Computed values

Calculations on Mg2PdIn8 (P4/mmm) with r²SCAN yield an avg. Bader vol. (Mg) of 8.4 Å3, an avg. Bader vol. (Pd) of 21.5 Å3 and an avg. Bader vol. (In) of 27.5 Å3. With r²SCAN+U, we obtain for CaNiO3 (R-3c) an avg. Bader vol. (Ca) of 10.9 Å3, an avg. Bader vol. (Ni) of 6.9 Å3 and an avg. Bader vol. (O) of 11.2 Å3. With r²SCAN+rVV10, we obtain for RbH2TeCl8 (P-1) an avg. Bader vol. (Rb) of 29.0 Å3, an avg. Bader vol. (H) of 3.8 Å3, an avg. Bader vol. (Te) of 15.0 Å3 and an avg. Bader vol. (Cl) of 32.1 Å3. Calculations on Zr5In3Se (P63/mcm) with r²SCAN yield an avg. Bader vol. (Zr) of 17.6 Å3, an avg. Bader vol. (In) of 29.2 Å3 and an avg. Bader vol. (Se) of 22.2 Å3. With r²SCAN, we obtain for Ta2Ni3B2 (Cmmm) an avg. Bader vol. (Ta) of 11.9 Å3, an avg. Bader vol. (Ni) of 12.0 Å3 and an avg. Bader vol. (B) of 8.6 Å3. With r²SCAN, we obtain for SrCa2Sc6O12 (P-3) an avg. Bader vol. (Sr) of 17.0 Å3, an avg. Bader vol. (Ca) of 11.1 Å3, an avg. Bader vol. (Sc) of 8.4 Å3 and an avg. Bader vol. (O) of 13.7 Å3. Calculations on BaHf2CuAs4 (Cmcm) with r²SCAN yield an avg. Bader vol. (Ba) of 25.8 Å3, an avg. Bader vol. (Hf) of 14.6 Å3, an avg. Bader vol. (Cu) of 13.6 Å3 and an avg. Bader vol. (As) of 28.5 Å3. Calculations on Tl3Al2(PO4)3 (Pnma) with r²SCAN yield an avg. Bader vol. (Tl) of 28.8 Å3, an avg. Bader vol. (Al) of 3.3 Å3, an avg. Bader vol. (P) of 2.7 Å3 and an avg. Bader vol. (O) of 15.3 Å3.